Simulation summary

formula	symmetry	system	method	remark	result	expt.
Cu2Sc2Sr3O5S2	No. 139	same cell size and shape as Sr3Sc2Cu2O5Se2	r²SCAN	-	calculated min. direct gap 1.935 eV	Cu2Sc2Sr3O5S2 (I4/mmm): band gap 3.14 eV (undoped)
InPtHfLi	No. 216	-	PBEsol	-	electron effective mass m* 1.32 m_e	-
ZrLiNaSe3	No. 12	(001) in-plane biaxial strain of +1.6%	HSE06	-	unit-cell edge length a 6.969 angstrom; unit-cell edge length b 11.86 angstrom; lattice constant c 7.013 angstrom; D_calc 4.326 g/cm^3; average distance from each atom to its closest neighbor 2.745 angstrom; shortest Se nearest-neighbour distance 2.693 angstrom	-
Al4P3N	No. 215	-	LAK	-	E_form -0.8 eV per atom	-
AuTa	No. 129	-1.2% axial strain in the [100] direction	HSE06	-	volume per atom 18 Å3/atom	-
LiScBa2O4	No. 123	-	HSE06	-	calculated min. direct gap 3.257 eV	-
ordered LiMg0.75Zn0.25As	No. 215	-	PET-MAD-S 1.6 (machine-learned potential)	-	isotropic average of the lattice thermal conductivity tensor at room temperature 5.294 W/(m K); average lattice thermal conductivity of the isotopically pure crystal at room temperature 5.437 W/(m K)	-
Hf2CrN	P-3m1	-	PBEsol	-	magnetic moment 0.0 Bohr magnetons per atom	-
Sc4As3Se	Cmmm	-	PBEsol	without LO-TO splitting	ω_max(Γ) 272 cm^-1	-
SrSbBiO6	No. 149	-3% axial strain in the [11-20] direction	PET-OMat-S (machine-learned potential)	-	volume per atom 16 Å3/atom	-
NbAu3SeTe3	No. 160	-	HSE06	-	calculated min. direct gap 1.916 eV	-
Cs5F4Br	No. 12	-	PBEsol	-	volume per atom 31 Å3/atom	-